DFT results

Tetrakis(tert-butoxo)hafnium adsorbed on a-Al2O3 with 7.2 F/nm² (2.22 nm² cell) was studied in rev-vdW-DF2//r²SCAN+rVV10 (remark: not checked against measurements; includes a rearrangement of the surface; one patch of a glass that a learned potential made; the slab has a lower form), where its E_ads of the molecule (negative = bound) equals -2.27 eV.
Within transition-state theory on optB88-vdW//r²SCAN+rVV10, the reaction HfCl4 → HfCl3* + Cl* at a full inhibitor layer of (dimethylamino)dimethyl(3,3,3-trifluoropropyl)silane (bound by SiMe2(C2H4CF3)(NMe2) → SiC6H13NF3* + CH3*; 1.3 per nm²), less one molecule per cell, on W (110), bare (1.48 nm² cell, gas at 10 Pa) (remark: not checked against measurements; the product can fall back, so it assumes a further step that takes 1 s; with estimated vibrations) is found to have a log10 of the net rate per site in s⁻¹ at 150 °C, ignoring competing reactions of 0.5, a log10 of the net rate per site in s⁻¹ at 250 °C, ignoring competing reactions of 0.5 and a log10 of the net rate per site in s⁻¹ at 350 °C, ignoring competing reactions of 0.5.
The reaction Si(NCO)4 → Si(NCO)3* + NCO* at a full inhibitor layer of (dimethylamino)trimethylsilane (bound by SiMe3(NMe2) → SiC5H14N* + ½ H2; 1.9 per nm²), less one molecule per cell, on Ru (0001), bare (1.57 nm² cell, gas at 10 Pa) was studied in transition-state theory on r²SCAN+rVV10 (remark: not checked against measurements; an unconfirmed saddle; the product can fall back, so it assumes a further step that takes 1 s; with estimated vibrations), where its log10 of the net rate per site in s⁻¹ at 150 °C, ignoring competing reactions equals -11.8, its log10 of the net rate per site in s⁻¹ at 250 °C, ignoring competing reactions equals -9.2 and its log10 of the net rate per site in s⁻¹ at 350 °C, ignoring competing reactions equals -7.5.
H2 adsorbed on a full inhibitor layer of methanethiol (bound by MeSH → CH3S* + ½ H2; 6.2 per nm²) on clean TiN(100) (1.78 nm² cell, gas at 10 Pa) was studied in transition-state theory on r²SCAN+rVV10 (remark: this method missed its lab check on layers' densities and losses), where its log10 of the equilibrium site occupancy (fraction of sites) by the intact molecule at 250 °C, neglecting reactions equals -9.6.
The reaction O-H* + Ru(EtCp)2 → O-Ru(EtCp)* + EtCpH (Ru(EtCp)2 = bis(ethylcyclopentadienyl)ruthenium) at a full inhibitor layer of butylphosphonic acid (bound by BuPO3H2 → PC4H10O3* + H*; 2.8 per nm²) on wurtzite CoO(0001) with 5.7 bridging OH per nm² (a model of cobalt's native oxide) (1.40 nm² cell, gas at 10 Pa) was studied in transition-state theory on rev-vdW-DF2//r²SCAN+rVV10 (remark: not checked against measurements; an unconfirmed saddle; this method nearly closes the oxide's gap; with estimated vibrations), where its lg(k/s⁻¹) for the reaction starting from the adsorbed state, 250 °C equals -25.9.
Tetraisopropoxohafnium adsorbed on a full inhibitor layer of acetic acid (bound by AcOH + OH* → C2H3O2* + H2O; 6.7 per nm²) on amorphous HfO2 film surface with an areal OH density of 6.7/nm² (1.19 nm² cell) was studied in optB88-vdW//r²SCAN+rVV10 (remark: not checked against measurements; crowded by its periodic images; one patch of a glass that a learned potential made), where its E_ads of the molecule (negative = bound) equals -1.44 eV.
TiI4 adsorbed on a full inhibitor layer of (dimethylamino)trimethylsilane (bound by SiMe3(NMe2) + H* → SiC3H9* + C2H7N; 0.7 per nm²) on methylated amorphous SiO2 (a model of SiOCH), with 2.8 Si-CH3 and 1.4 OH per nm² (1.45 nm² cell) was studied in ωB97M-V//r²SCAN+rVV10 (remark: not checked against measurements; one patch of a glass that a learned potential made; the slab may have a lower form), where its E_ads of the molecule (negative = bound) equals -0.72 eV.
Within transition-state theory on r²SCAN+rVV10, the reaction O-H* + HfCl4 → O-HfCl3* + HCl at a full inhibitor layer of aniline (bound by aniline + OH* → C6H6N* + H2O; 4.9 per nm²) on OH-terminated wurtzite ZnO(0001) with a bridging hydroxyl density of 5.6 nm⁻² (1.44 nm² cell, gas at 10 Pa) (remark: not checked against measurements; a higher saddle may lie on the way; from a constrained structure, not a true saddle; the polar slab has an unscreened field; with estimated vibrations) is found to have a log10 of the pre-exponential factor for the reaction from the adsorbed state in s⁻¹ at 250 °C of 11.6.
Within transition-state theory on r²SCAN+rVV10, (cyclopentadienyl)tris(dimethylamido)hafnium adsorbed on bare cubic TaN(100), distorted (1.54 nm² cell) (remark: not checked against measurements; a structure isn't fully relaxed; includes a rearrangement of the surface; the ideal slab's distortion is peculiar to this cell) is found to have an Arrhenius desorption activation energy of the intact molecule at 250 °C of 3.69 eV, a log10 of the desorption prefactor of the molecularly adsorbed species in s⁻¹ at 250 °C of 23.6, a log10 k_des (k_des in s⁻¹) for desorption of the intact molecule at 150 °C of -20.4, a log10 k_des (k_des in s⁻¹) for desorption of the intact molecule at 250 °C of -12.0, a log10 k_des (k_des in s⁻¹) for desorption of the intact molecule at 350 °C of -6.3 and a log10 k_des (k_des in s⁻¹) for desorption of the intact molecule at 450 °C of -2.2.
H2 adsorbed on amorphous WO3 with 4.1 OH per nm² (a model of tungsten's native oxide), carrying the product of O-H* + RuCp2 → O-Ru(C5H5)* + CpH (1.46 nm² cell) was studied in r²SCAN+rVV10 (remark: not checked against measurements; one patch of a glass that a learned potential made; the precursor's own reaction is doubtful), where its E_ads of the molecule (negative = bound) equals -0.08 eV.
Within r²SCAN+rVV10, the reaction N-H* + MoO2Cl2 → N-MoO2Cl* + HCl on NH2/H-terminated Si(100)-(2×1) (one of each per dimer, all NH2 on the same side of the dimer row) (1.18 nm² cell) (remark: not checked against measurements) is found to have an overall reaction energy, separated reactants to separated products of -0.01 eV.
Within rev-vdW-DF2//r²SCAN+rVV10, bis(ethylcyclopentadienyl)ruthenium adsorbed on a full inhibitor layer of butylphosphonic acid (bound by BuPO3H2 + OH* → PC4H10O3* + H2O; 3.4 per nm²), less one molecule per cell, on a-MoO3 with 4.1 OH/nm² (Mo native oxide model) (1.46 nm² cell) (remark: not checked against measurements; may be too low, as electrons probably enter the slab's coarsely sampled conduction band; one patch of a glass that a learned potential made; the reference layer relaxed to a lower form) is found to have an E_ads of the molecule (negative = bound) of -0.98 eV.
Within transition-state theory on r²SCAN+rVV10, the reaction Ru(tmm)(CO)3 → Ru(tmm)(CO)2* + CO* (Ru(tmm)(CO)3 = tricarbonyl(trimethylenemethane)ruthenium) at a full inhibitor layer of 1-hexene (bound by BuCHCH2 → C6H11* + ½ H2; 2.7 per nm²) on Cu (111), bare (1.48 nm² cell, gas at 10 Pa) (remark: not checked against measurements; from a constrained structure, not a true saddle; the inhibitors move aside, over an unknown barrier; the product can fall back, so it assumes a further step that takes 1 s; the top may be a constrained point on the way into the layer; with estimated vibrations) is found to have a log10 of the net rate per site in s⁻¹ at 150 °C, ignoring competing reactions of -7.2, a log10 of the net rate per site in s⁻¹ at 250 °C, ignoring competing reactions of -8.4 and a log10 of the net rate per site in s⁻¹ at 350 °C, ignoring competing reactions of -9.1.
H2 adsorbed on Cu2O(100) with 5.6 bridging OH per nm² (a model of copper's native oxide), carrying the product of O-H* + Ru(EtCp)(dmpd) → O-Ru(EtCp)* + Hdmpd (1.43 nm² cell, gas at 10 Pa) was studied in transition-state theory on r²SCAN+rVV10 (remark: not checked against measurements; the precursor's own reaction is doubtful), where its log10 of the equilibrium site occupancy (fraction of sites) by the intact molecule at 250 °C, neglecting reactions equals -7.8.
Within optB88-vdW//r²SCAN+rVV10, the reaction Mo(PhEt)2 → Mo(PhEt)* + PhEt (Mo(PhEt)2 = bis(ethylbenzene)molybdenum) on amorphous Si3N4 surface with 4.3 F atoms and 4.3 NH groups per nm² (1.16 nm² cell) (remark: r2SCAN+rVV10 missed its lab check on barriers; a lower path may exist; a structure isn't fully relaxed; from a constrained structure, not a true saddle; its edge-sharing tetrahedra may be unusually reactive; one patch of a glass that a learned potential made; the slab has a lower form) is found to have a saddle-point energy relative to the isolated reactants of 0.79 eV.
Within r²SCAN+rVV10, Mo(CO)6 adsorbed on a full inhibitor layer of iodoethane (bound by EtI → C2H5* + I*; 2.6 per nm²) on Mo (110), bare (1.54 nm² cell) (remark: it binds more strongly between the inhibitors; the inhibitors move aside, over an unknown barrier) is found to have a d(O_ads–Mo_surf), shortest of 2.21 Å and a net QTAIM (Bader) charge of the adsorbed species of -0.25 e.
The initial uptake of GeCl4 with no inhibitor on Si0.5Ge0.5(100)-(2×1) bearing one H on each dimer atom, paired against amorphous SiO2 with an OH coverage of 4.1 nm⁻² (precursor at 10 Pa) was studied in transition-state theory on rev-vdW-DF2//r²SCAN+rVV10 (no better than guessing on published processes) (remark: this method missed its lab check on sticking probabilities; first steps on ideal surfaces, not a film's selectivity; one patch of a glass that a learned potential made; the limits are for a further step that takes 1 s or no time; the reference surface relaxed to a lower form; the slab has a lower form; this approach missed its lab check on selectivity; uptake on H-terminated SiGe may be too low; uptake on SiO2 may be too high), where its lower bound on log10 of the ratio of the uptake rate on H-terminated SiGe to that on SiO2 at 400 °C equals -4.1, its lower bound on log10 of the ratio of the uptake rate on H-terminated SiGe to that on SiO2 at 500 °C equals -3.6, its lower bound on log10 of the ratio of the uptake rate on H-terminated SiGe to that on SiO2 at 600 °C equals -3.1, its log10 uptake rate ratio (H-terminated SiGe over SiO2, 400 °C, upper bound) equals -1.0, its log10 uptake rate ratio (H-terminated SiGe over SiO2, 500 °C, upper bound) equals -0.7 and its log10 uptake rate ratio (H-terminated SiGe over SiO2, 600 °C, upper bound) equals -0.5.
Within r²SCAN+rVV10, the reaction Hf(NMe2)4 → C8H23HfN4* + H* (by C-H scission; Hf(NMe2)4 = tetrakis(dimethylamido)hafnium) at a full inhibitor layer of ethanol (bound by EtOH → C2H5O* + H*; 5.1 per nm²), less one molecule per cell, on clean C54-TiSi2(001) (1.57 nm² cell) (remark: the inhibitors move aside, over an unknown barrier; the slab has a lower form) is found to have a transition-state C–H distance (reacting atoms) of 2.26 Å, a transition-state H–Ti distance (reacting atoms) of 1.81 Å and a transition-state C–Si distance (reacting atoms) of 4.16 Å.
Within transition-state theory on r²SCAN+rVV10, HfCl4 adsorbed on a full inhibitor layer of trimethoxy(propyl)silane (bound by Si(nPr)(OMe)3 + H* → SiC5H13O2* + CH4O; 2.0 per nm²) on amorphous TiO2 film surface with an areal OH density of 4.1/nm² (1.46 nm² cell) (remark: not checked against measurements; it binds more strongly between the inhibitors; one patch of a glass that a learned potential made; with estimated vibrations) is found to have a log10 of the desorption prefactor of the molecularly adsorbed species in s⁻¹ at 250 °C of 17.8, a log10 k_des (k_des in s⁻¹) for desorption of the intact molecule at 150 °C of -0.1, a log10 k_des (k_des in s⁻¹) for desorption of the intact molecule at 250 °C of 3.4 and a log10 k_des (k_des in s⁻¹) for desorption of the intact molecule at 350 °C of 5.7.
Within rev-vdW-DF2//r²SCAN+rVV10, the reaction MoCl4* + H2 → MoHCl3* + HCl on disordered RuO2 layer on Ru(0001), with 3.8 OH per nm² (a model of ruthenium's native oxide), carrying the product of MoCl5 → MoCl4* + Cl* (1.57 nm² cell) (remark: not checked against measurements; a lower path may exist; a structure isn't fully relaxed; its electronic state is in doubt; one patch of a glass that a learned potential made; the precursor's own reaction is doubtful) is found to have a surface reaction barrier starting from the adsorbed state of 1.10 eV and a saddle-point energy relative to the isolated reactants of 1.05 eV.